Calculated properties

| crystal | symmetry | system | functional | remark | result |
|---|---|---|---|---|---|
| amorphous HfO2 with 6.7 F per nm² | - | reaction Hf(HCOO)3* + F* → Hf vacancy + HfF(HCOO)3(g) at a top Hf atom (originally bonded to 5 F and 1 O), 1.19 nm² cell | r2SCAN+rVV10 | not checked against measurements; a state may be metastable; one patch of a glass that a learned potential made; the surface is metastable, as it has a lower form | desorption energy of the volatile etch product 5.44 eV |
| amorphous ternary oxide containing indium and zinc in a mole ratio of 5 to 1 | - | O atom (bonded to 4 In; 2.70 Å from the defect) at an O vacancy holding one H (charge -1; as H on metal; the missing O was bonded to 3 In; nearest metals In at 1.9 Å, In at 2.0 Å, In at 2.4 Å, In at 2.7 Å and Zn at 4.0 Å) | HSE06 on r2SCAN geometries | such values missed their lab check; a learned potential made the glass; the structure isn't a minimum in HSE06; it may ionize in a larger cell; metals trap two of the electrons, and in HSE06 such forms are almost never as stable as charge +1 | ¹⁷O quadrupole coupling constant (C_Q) -2.76 MHz |
| 4H-SiC | - | P dopant on a Si site adjacent to the O interstitial, 4H, q = -1, Si site (4 × C at 1.88–1.89 Å) | r2SCAN | - | C Bader charge averaged over 3 atoms located 1.9 Å from the center of the defect -2.38 e; Si Bader charge averaged over 3 atoms located 2.3 Å from the center of the defect 2.77 e; Bader partial charge q on one carbon atom lying 2.8 Å from the defect center -2.45 e; C Bader charge averaged over 3 atoms located 2.9 Å from the center of the defect -2.70 e; Si Bader charge averaged over 4 atoms located 3.3 Å from the center of the defect 2.75 e; Bader partial charge q on one silicon atom lying 3.9 Å from the defect center 2.75 e |
| bare C54-TiSi2(001) | - | surface Ti atom (bonded to 8 Si, and to S of the adsorbate; level with the adsorbate-free surface's top heavy atom) beside intact adsorbed thiophene, coverage 0.64 per nm² | r2SCAN+rVV10 | the thin slab distorts; the surface is metastable, as it has a lower form | smallest bond length d(Ti–Si) 2.58 Å; longest Ti–Si bond length 3.00 Å; Ti(surface)-S(adsorbate) bond distance 2.65 Å |
| gaseous HfCl(OH) | - | name: chloro(hydroxo)hafnium | binary-encounter-Bethe (BEB) theory on Hartree-Fock orbitals with an ωB97M-V threshold | not checked against measurements; Hartree-Fock's electronic state may differ from DFT's; the spin-orbit correction may lower a closed shell slightly too much | peak electron-impact TICS 9.76 Å²; energy of the electron-impact ionisation cross-section maximum 66 eV |
| hydroxylated α-cristobalite SiO2(101) (single silanols, 4.9 OH/nm²) | - | O atom (bonded to W) of intact adsorbed WOF4, 0.61 nm⁻² coverage | PBEsol ΔSCF on r2SCAN+rVV10 geometries | its lab check passed, but had no case like this | O 1s BE (vs. E_vac of the adsorbate-free surface, one-point calibration to experiment) 538.20 eV; ΔE_B(O 1s) relative to the substrate line 0.26 eV |
| gas-phase dissociative ionization e⁻ + TiF4(OMe2) → TiF3(OMe2) + F⁺ + 2 e⁻ | - | - | PBE0-D3(BJ)//ωB97X-D3(BJ) | not checked against measurements | reaction threshold energy from thermochemistry at 0 K 22.75 eV |
| one-layer-thick MoS2 with 0.7 × 10¹⁴ S atoms/cm² each replaced by 2 O | - | in-plane supercell area: 1.40 nm2 | HSE06//r2SCAN+rVV10 | - | ΔE_vac vs. the unmodified surface (referenced to the potential deep in the slab) 0.38 eV |
| initially bare amorphous InGaZnO4 slab with 0.9 O/nm² removed and 2 Br added in place of each | - | in-plane supercell area: 1.16 nm2 | r2SCAN+rVV10 | one patch of a glass that a learned potential made | E_HOMO of the slab's top half (vs. vacuum level) -7.23 eV; E_LUMO − E_vac for the upper half of the slab -5.37 eV |
| first TS of the aqueous SiH2(OH)-GeH3 + HF reaction (Si-Ge bond breaking, cluster model of SiGe) | - | 3 further explicit waters, etchant at 1 mol/L, associative path; at this point: Si-F forms and 2 H transfers | B3LYP-D4/C-PCM | - | r(Si–Ge_leaving) 2.404 Å; imaginary frequency (absolute value) 553 1/cm; Si···F distance for the bond being formed 1.944 Å; attack angle relative to the bond to the leaving group 84 deg |
| Sr and Sn co-doped wurtzite GaN (25% and 25% of cation sites, respectively) | - | cell relaxed to zero stress, single Ga24Sr12Sn12N48 SQS, lowest-energy polarization inversion path found with no imposed uniformity, 48 f.u. | r2SCAN+rVV10 | - | transition-state volume per cation 29.08 Å^3; saddle-point c/a ratio 1.579 |
| single Na atom adsorbed on a free-standing 1H-MoS2 monolayer containing one substitutional Nb at one Mo site | - | adsorbed state, relaxed | r2SCAN+rVV10 | this method missed its lab check | perpendicular distance from the mid-plane of the sheet 3.56 Å |
| formation of the NiPr2⁻ fragment ion from gas-phase SiCl3(NiPr2)⁻ by neutral loss of SiCl3 | - | - | ωB97M-V//ωB97X-D3(BJ) | not checked against measurements | ΔE of dissociation at 0 K 3.57 eV |
| Ti5Si3 | P63/mcm, #193 | Si excess of 0.2 at.% | PBEsol + transition-state theory with r2SCAN vibrations | the same calculation in r2SCAN missed its lab check on diffusion in compounds; a lower path may exist | E_a of Si net-transport diffusivity (not tracer) at 300 °C, ⊥ c 4.60 eV; base-10 logarithm of the in-plane (basal) diffusion coefficient of Si for net transport rather than tracer motion, in cm²/s, at 100 °C -62.6; base-10 logarithm of the in-plane (basal) diffusion coefficient of Si for net transport rather than tracer motion, in cm²/s, at 300 °C -41.0; base-10 logarithm of the in-plane (basal) diffusion coefficient of Si for net transport rather than tracer motion, in cm²/s, at 400 °C -34.9 |
| amorphous 3:2:1 indium-gallium-zinc oxide | - | O atom (bonded to 2 In, 1 Ga and 1 Zn; 3.71 Å from the defect) at interstitial H (charge -1; as a hydroxyl; nearest metals Zn at 2.5 Å, Ga at 2.5 Å, In at 2.7 Å, In at 2.8 Å and Ga at 3.0 Å) | r2SCAN | such values missed their lab check; a learned potential made the glass; metals trap two of the electrons, and in HSE06 such forms are almost never as stable as charge +1 | ¹⁷O quadrupole coupling constant (C_Q) -2.72 MHz; quadrupole asymmetry parameter η 0.47 |
| first transition state in the aqueous cleavage of the Si-O bond of Si(OH)3-OSi(OH)3 (a cluster model of SiO2) by HF with HCl | - | 3 further explicit waters, etchant at 1 mol/L, its parts already together, associative path; at this point: Si-F forms and H transfer | B3LYP-D4/C-PCM | - | r(Si–O_leaving) 1.627 Å; imaginary frequency (absolute value) 208 1/cm; Si···F distance for the bond being formed 2.118 Å; attack angle relative to the bond to the leaving group 84 deg |